Computed values

NbRhAs2 (Pnma) by MACE-MPA-0 (machine-learned potential) -> lowest optical phonon at the zone centre (negative if imaginary) 57.62 cm⁻¹
tetragonal YHf4Co5 (P4/mmm) by PBEsol -> lowest optical phonon at the zone centre (negative if imaginary) 35.91 cm⁻¹
cubic TiCrIrZn (F-43m) by PBEsol -> lowest optical phonon at the zone centre (negative if imaginary) 181.2 cm⁻¹
trigonal Sc2CuGa3 (P3m1) by PET-OMAD-S (machine-learned potential) -> lowest optical phonon at the zone centre (negative if imaginary) 120.1 cm⁻¹
BaZnGa (Pnma) by PET-MAD-S 1.6 (machine-learned potential) -> lowest optical phonon at the zone centre (negative if imaginary) 50.65 cm⁻¹
monoclinic Ca3Cu4Si2 (C2/m) by PET-OMat-S (machine-learned potential) -> lowest optical phonon at the zone centre (negative if imaginary) 71.67 cm⁻¹
orthorhombic MgTi4N5 (Immm) by SevenNet-l3i5 (machine-learned potential) -> lowest optical phonon at the zone centre (negative if imaginary) 146.0 cm⁻¹
rhombohedral Hg2Zn3Se2Te3 (R3m) by PET-OMAD-S (machine-learned potential) -> lowest optical phonon at the zone centre (negative if imaginary) 19.25 cm⁻¹
cubic TiAl12 (Im-3) by PBEsol -> lowest optical phonon at the zone centre (negative if imaginary) 120.6 cm⁻¹
trigonal SrZnO2 (P3121) by rigid-ion Morse (force field) -> lowest optical phonon at the zone centre (negative if imaginary) 50.94 cm⁻¹
triclinic Pd13Ni2 (P-1) by MACE-MPA-0 (machine-learned potential) -> lowest optical phonon at the zone centre (negative if imaginary) 68.31 cm⁻¹
rhombohedral Pb2TaRuO6 (R-3) by SevenNet-l3i5 (machine-learned potential) -> lowest optical phonon at the zone centre (negative if imaginary) 34.70 cm⁻¹